Calculated properties

bare Mo(110), surface Mo atom (bonded to 10 Mo, and to Si of the adsorbate; level with the adsorbate-free surface's top heavy atom) beside reacted SiMe3Cl (split into C3H9Si (on Mo) and Cl (on Mo)), coverage 0.89 per nm²
functional: r²SCAN on r²SCAN+rVV10 geometries
remark: other products may be lower
net Bader charge of the molybdenum atom in the ground state: 0.05 e
net Bader charge of the core-ionized molybdenum atom, core-hole charge included: -0.41 e